Computed values

| Compound | Case | Functional | Remark | Hf Bader charge [e] | Total Bader charge on the ligands [e] | Δz(Hf), outward positive [Å] | Length of the shortest bond between Hf and a surface atom [Å] | Remaining back-bond count of the Hf atom to the surface |
|---|---|---|---|---|---|---|---|---|
| amorphous HfO2 with 6.7 F per nm² | top Hf atom (originally bonded to 5 F and 1 O) carrying 2 OCH3 (the surface has 2 F fewer), 1.19 nm² cell | r2SCAN+rVV10 | one patch of a glass that a learned potential made; the surface is metastable, as it has a lower form | 2.78 | -1.31 | 0.04 | 1.98 | 3 |
| HfF4(100) | top Hf atom (originally bonded to 6 F) carrying 4 I (the surface has 4 F fewer), 1.52 nm² surface cell | r2SCAN+rVV10 | - | 2.27 | -2.01 | 1.53 | 2.09 | 2 |